DFT results

Task: estimate the r²SCAN+rVV10 result for the etch step (*Si)2(*SiF)SiF + HF(g) → (*Si)(*SiF)SiF2 + *SiH (HF breaking the Si-Si back bond; doped with P; P in place of a subsurface Si, two bonds from the site) on F/Si(100)-(2×1) with F-Si-Si-F dimers (1.18 nm² supercell) (remark: this method missed its lab check on barriers; a state is metallic, and so sensitive to the k-mesh; for very heavy doping, and the dopant's effect is uncertain by about 0.1 eV).
Answer: intrinsic activation barrier (referenced to the adsorbed reactants) 1.64 eV, transition-state energy minus the sum of the isolated reactant energies 1.18 eV and backward barrier 1.84 eV

Q: What does DFT (r2SCAN) give for Er replacing Si in beta-silicon nitride [No. 176] (remark: this charge state isn't settled)?
A: The Q_Bader(Er), q = +2 is 2.05 e and the Q_Bader(Er), q = +1 is 2.03 e.

Task: estimate the HSE06 on r²SCAN geometries result for an O atom (bonded to 1 In and 3 Zn at 1.92 to 2.13 Å) in amorphous In-Zn oxide (In:Zn = 1:3) (defect-free, quenched sample 1) (remark: such values missed their lab check; a learned potential made the glass).
Answer: oxygen-17 quadrupolar coupling C_Q -3.06 MHz

Q: What does rev-vdW-DF2 give for SiH3(NMe2) adsorbed on bare CoSi2(111), ending in a Si-Co-Si trilayer (coverage 0.91 per nm², reacted: split into SiC2H8N (on Co and Si) and H (on Co and Si), 1 Si-H bond opened) (remark: not checked against measurements; other products may be lower)?
A: The reactive adsorption energy relative to the gas-phase molecule (negative = exothermic) is -2.31 eV.

Q: What does harmonic transition-state theory on rev-vdW-DF2 give for AlCl3* + ScBr3* → AlBrCl3* + ScBr2* on Al3Sc(111) (Al/Sc termination) (remark: this method missed its lab check on barriers; only an estimate, as no saddle converged; further bonds break past the saddle)?
A: The log10 k_fwd (s⁻¹ per site, unit coverages) at 200 °C is -1.5, the log10 k_fwd (s⁻¹ per site, unit coverages) at 300 °C is 1.0 and the log10 k_fwd (s⁻¹ per site, unit coverages) at 400 °C is 2.9.

Task: estimate the r²SCAN ΔSCF on r²SCAN+rVV10 geometries result for an O atom (bonded to N, and to Ir of the surface) of intact adsorbed N2O on bare (111)-oriented iridium surface (surface coverage 0.98 nm⁻²) (remark: at best metastable, as a reacted form is lower).
Answer: O 1s XPS peak position on a Fermi-referenced binding-energy scale calibrated with one measured line 530.33 eV

Task: estimate the DFT (LDA) result for a 4-layer stack of InSe in AbbA BccB AbbA BccB stacking (site order: bottom to top, uppercase = anion) (remark: not checked against measurements).
Answer: VBM relative to the vacuum level above -5.545 eV and conduction band minimum relative to the top vacuum level -4.875 eV

Task: estimate the PBEsol on r²SCAN geometries result for Pt diffusing by the vacancy mechanism in molybdenum disilicide [No. 139] (substituting for Si, as a complex with a vacant Si site) (remark: not checked against measurements; an upper bound; activation energies built on it missed their lab check).
Answer: Em in the (001) plane 0.87 eV, upper-bound activation energy for migration in three dimensions 2.85 eV and highest saddle-point energy for solute jumps, relative to the most stable solute–vacancy pair 0.30 eV

Task: estimate the r²SCAN + a Boltzmann size-effect model result for MgAl2 intermetallic [No. 141] ((101) single crystal, transport along [010], fully diffuse surface scattering (p = 0)) (remark: not checked against measurements; its bulk resistivity comes from a calculation that missed its lab check).
Answer: ρ_film (5 nm, 295 K) 11.3 uOhm cm, ρ_film (10 nm, 295 K) 8.48 uOhm cm and ρ_film (20 nm, 295 K) 6.93 uOhm cm

Q: What does B2GP-PLYP-D3(BJ)//ωB97X-D3(BJ) give for the gas-phase dissociation GeCl(OH) → Ge(OH) + Cl (remark: not checked against measurements)?
A: The energy required to break the bond at T = 0 K is 4.26 eV.

Task: estimate the PBEsol ΔSCF on r²SCAN+rVV10 geometries result for a C atom (bonded to 2 C and F; one of 2 alike) of intact adsorbed hexafluorobutadiene on pristine α-Al2O3(0001) (surface coverage 0.73 nm⁻²) (remark: its lab check passed, but had no case like this).
Answer: C 1s core-electron binding energy (CEBE) from the adsorbate-free substrate's vacuum level on a scale anchored to one measured line 292.11 eV

Task: estimate the rev-vdW-DF2 result for additional O adatom on Ru(0001) already carrying 3.9 O atoms/nm² (1.02 nm² surface supercell).
Answer: net Bader charge of the adsorbate -0.85 e, change in work function due to adsorption 0.17 eV and highest harmonic vibrational frequency of the adsorbate 491 1/cm

Q: What does LAK + Boltzmann transport with a constant mean free path give for scandium silicide (Sc5Si3) [No. 193] (r²SCAN geometry) (remark: the same calculation in r2SCAN missed its lab check)?
A: The apparent carrier concentration from the magnitude of the mean Hall coefficient at 295 K is 0.719 ×10²² cm⁻³ and the Hall-effect mobility at 295 K per nm of carrier mean free path is 2.69 cm²/(V s).

Task: estimate the r²SCAN+rVV10 result for W substituting for Mo adjacent to V_Te in free-standing monolayer 2H-MoTe2 (remark: the carrier is lower when delocalised; such values missed their lab check).
Answer: transition level ε(+1/0) measured from the VBM -0.46 eV, donor ionization energy (+1/0) 1.64 eV and vacuum-aligned ε(+1/0) -5.54 eV

Task: estimate the DLPNO-CCSD(T)/CBS//B3LYP-D4 plus ωB97M-V/SMD solvation result for the aqueous cleavage of the Si-O bond of Si(OSiH3)2F-OSiH3 (a cluster model of SiO2) by acid hydrolysis with H3O⁺ (3 further explicit waters, etchant at 1 mol/L, associative path) (remark: this method missed its lab check; probably too high, as the hydronium must stay beside the bond).
Answer: effective activation Gibbs energy at 25 °C (maximum rise above the lowest preceding minimum, reactants included) 113.1 kJ mol⁻¹ and decadic logarithm of the Eyring–Polanyi rate per bond in s⁻¹ at 25 °C with etchant at 1 mol dm⁻³ -7.0

Q: What does CCSD(T)//ωB97X-D3(BJ) give for gaseous AlBr3 (name: aluminium tribromide)?
A: The vertical IP is 10.95 eV and the adiabatic IE is 10.55 eV.